Calculated properties

Compound  Space group  Case  Functional  Remark  Result
GaB3PAs3  Cm, monoclinic  -  PET-OMat-S (machine-learned potential)  -  frequency of the lowest Γ-point optical mode (negative values denote imaginary frequencies) 85.37 1/cm
CsKPH  P3m1  -  PBEsol  -  harmonic average of the effective mass of holes over crystal directions 1.405 m_e; elastic stiffness c11 25.62 GPa; elastic stiffness c12 14.66 GPa; elastic stiffness c13 3.95 GPa; elastic stiffness c33 10.30 GPa
InGa4PAs4  R3m, rhombohedral  at 2 GPa  HSE06  -  volumetric strain -2.630 %
MnPt2Ga  P4/mmm, tetragonal  -  SevenNet-0 (machine-learned potential)  not the ground state  E_f -0.5 eV/atom
Mo2Al2C  P63/mmc, hexagonal  -  r²SCAN  -  near-Fermi-level density of states (DOS, window half-width ≈ 0.2 eV) 0.354 states/eV per atom
Hf2Zr2S3Se5  P3m1, trigonal  -  rVV10  -  elastic stiffness c13 11.51 GPa; elastic stiffness c33 42.97 GPa; elastic stiffness c44 10.49 GPa; Voigt-Reuss-Hill Poisson ratio ν_VRH 0.239
Ba3S2Te  P-3m1, trigonal  -  r²SCAN  -  CBM effective mass 0.43 m_e
Cs2TiBr5I  I4mm, tetragonal  +1% biaxial strain in the (110) plane  PBEsol  without LO-TO splitting  top zone-centre optical mode 255 1/cm
Y2Pt3PdAl2  P3m1  -  TM  doubtful: it includes the strain energy of another functional's geometry  E_f -1.0 eV/atom
Be3Sb2 (beryllium antimonide)  P-3m1, trigonal  -  rSCAN  -  calculated energy gap 0.0 eV
Ra2SrHf2O7  I4/mmm, tetragonal  -  HSE06  -  calculated min. direct gap 5.269 eV
InAl4N2P3  R3m, rhombohedral  -  PBEsol  -  elastic stiffness c44 39.42 GPa; Voigt-Reuss-Hill Poisson ratio ν_VRH 0.311; Vickers hardness predicted by an empirical model 6.710 GPa; longitudinal sound velocity vl (polycrystalline) 6.981 km s⁻¹; polycrystalline shear wave velocity 3.656 km s⁻¹; θD from the mean sound velocity 472.0 K
CoAg3C6P6  P-31m, trigonal  -  r²SCAN  -  E_f 1.1 eV/atom
V6GaSb  Pm-3, cubic  -  PBEsol  -  near-Fermi-level density of states (DOS, window half-width ≈ 0.2 eV) 1.644 states/eV per atom
Mg5CdZn2O8  P4/mmm, tetragonal  -  PBEsol  -  volume 10 Å³ per atom
InGaNBi  Pm, monoclinic  -  PET-OMat-S (machine-learned potential)  -  volume 23 Å³ per atom